DFT results

Compound	Symmetry	Case	Method	Result
In₄AuAgYb₂	No. 38	uniaxial strain ε = +1.5% along [010]	DFT-PBEsol	energy relative to the unstrained cell 1.055 meV/atom; uniaxial stress, positive in tension 1.074 GPa
orthorhombic perovskite ZrSrO₃	No. 62	uniaxial strain ε = +1.2% along [100]	DFT-PBEsol	energy relative to the unstrained cell 1.275 meV/atom; uniaxial stress, positive in tension 2.499 GPa
Al₂Sr₃Ge₂	No. 71	(100) in-plane biaxial strain of -2.25%, no out-of-plane cell relaxation	PET-OMAD-S (machine-learned potential)	energy relative to the unstrained cell 8.740 meV/atom; mean in-plane stress, positive in tension -2.374 GPa
HgO	P3221	+0.75% biaxial strain in the (10-10) plane	rev-vdW-DF2	energy relative to the unstrained cell 0.202 meV/atom; mean in-plane stress, positive in tension 0.450 GPa